Calculated properties

Calculations on a Cl atom (in Cl2OV; bonded to V) of the adsorbed product of the step O-H* + VOCl3 → O-VOCl2* + HCl on hydroxylated monoclinic HfO2(-111) surface (2.3 terminal OH/nm², 2.3 bridging OH/nm²) (adsorbate coverage of 0.76 per nm²) with r2SCAN+rVV10 (remark: the product may have lower forms) yield a Cl-V bond distance of 2.19 angstrom and a height z (z = 0 at the top heavy atom of the adsorbate-free surface) of 2.8 angstrom.